Simulation summary

With r2SCAN, we obtain for TcIr3PtBe3 in I4/mmm, tetragonal a TD-DFT optical penetration depth δ_p at λ = 30.4 nm of 16.5 nm, a TD-DFT optical penetration depth δ_p at λ = 58.4 nm of 4.9 nm, a TDDFT reflectance at 30.4 nm of 1.33 % and a TDDFT reflectance at 58.4 nm of 31.6 %.

Calculations on RhIr in P4/mmm, tetragonal with r2SCAN yield a TD-DFT optical penetration depth δ_p at λ = 30.4 nm of 13.0 nm, a TD-DFT optical penetration depth δ_p at λ = 58.4 nm of 3.6 nm, a TDDFT reflectance at 30.4 nm of 2.42 % and a TDDFT reflectance at 58.4 nm of 29.7 %.

Calculations on rock salt zirconium mononitride in Fm-3m, cubic with LDA yield a TD-DFT optical penetration depth δ_p at λ = 30.4 nm of 6.4 nm, a TD-DFT optical penetration depth δ_p at λ = 58.4 nm of 8.8 nm, a TDDFT reflectance at 30.4 nm of 7.09 % and a TDDFT reflectance at 58.4 nm of 19.0 %.

Calculations on LiH in Fm-3m with r2SCAN yield a TD-DFT optical penetration depth δ_p at λ = 30.4 nm of 411.0 nm, a TD-DFT optical penetration depth δ_p at λ = 58.4 nm of 90.9 nm, a TDDFT reflectance at 30.4 nm of 0.04 %, a TDDFT reflectance at 58.4 nm of 1.9 % and a 1/e absorption depth at 30.4 nm normalised to that at 58.4 nm of 4.5.

With LDA, we obtain for Mg2NCl in R-3m a TD-DFT optical penetration depth δ_p at λ = 30.4 nm of 83.9 nm, a TD-DFT optical penetration depth δ_p at λ = 58.4 nm of 20.5 nm, a TDDFT reflectance at 30.4 nm of 0.23 %, a TDDFT reflectance at 58.4 nm of 5.8 % and a 1/e absorption depth at 30.4 nm normalised to that at 58.4 nm of 4.1.

Calculations on LuOs3B2 in P6/mmm, hexagonal with LDA yield a TD-DFT optical penetration depth δ_p at λ = 30.4 nm of 15.1 nm, a TD-DFT optical penetration depth δ_p at λ = 58.4 nm of 5.9 nm, a TDDFT reflectance at 30.4 nm of 1.83 % and a TDDFT reflectance at 58.4 nm of 25.4 %.

With LDA, we obtain for MgSiS4 in C2/m, monoclinic a TD-DFT optical penetration depth δ_p at λ = 30.4 nm of 353.7 nm, a TD-DFT optical penetration depth δ_p at λ = 58.4 nm of 20.7 nm, a TDDFT reflectance at 30.4 nm of 0.21 %, a TDDFT reflectance at 58.4 nm of 10.0 % and a 1/e absorption depth at 30.4 nm normalised to that at 58.4 nm of 17.1.

Calculations on BaMgS4 in P4/nbm, tetragonal with LDA yield a TD-DFT optical penetration depth δ_p at λ = 30.4 nm of 139.6 nm, a TD-DFT optical penetration depth δ_p at λ = 58.4 nm of 10.1 nm, a TDDFT reflectance at 30.4 nm of 0.38 %, a TDDFT reflectance at 58.4 nm of 11.6 % and a 1/e absorption depth at 30.4 nm normalised to that at 58.4 nm of 13.9.

With r2SCAN, we obtain for Sr2Si5N8 in Pmn2_1, orthorhombic a TD-DFT optical penetration depth δ_p at λ = 30.4 nm of 24.4 nm, a TD-DFT optical penetration depth δ_p at λ = 58.4 nm of 8.0 nm, a TDDFT reflectance at 30.4 nm of 1.3 % and a TDDFT reflectance at 58.4 nm of 11.5 %.

Calculations on NiRhIr6 in Fm-3m, cubic with r2SCAN yield a TD-DFT optical penetration depth δ_p at λ = 30.4 nm of 13.4 nm, a TD-DFT optical penetration depth δ_p at λ = 58.4 nm of 3.9 nm, a TDDFT reflectance at 30.4 nm of 2.87 % and a TDDFT reflectance at 58.4 nm of 26.7 %.

With LDA, we obtain for tetragonal thallium monosulfide in I4/mcm, tetragonal a TD-DFT optical penetration depth δ_p at λ = 30.4 nm of 22.1 nm, a TD-DFT optical penetration depth δ_p at λ = 58.4 nm of 18.3 nm, a TDDFT reflectance at 30.4 nm of 0.39 %, a TDDFT reflectance at 58.4 nm of 2.6 % and a 1/e absorption depth at 30.4 nm normalised to that at 58.4 nm of 1.2.

With LDA, we obtain for PbCl6 in P4/mmm, tetragonal a TD-DFT optical penetration depth δ_p at λ = 30.4 nm of 55.3 nm, a TD-DFT optical penetration depth δ_p at λ = 58.4 nm of 10.3 nm, a TDDFT reflectance at 30.4 nm of 0.23 %, a TDDFT reflectance at 58.4 nm of 7.4 % and a 1/e absorption depth at 30.4 nm normalised to that at 58.4 nm of 5.4.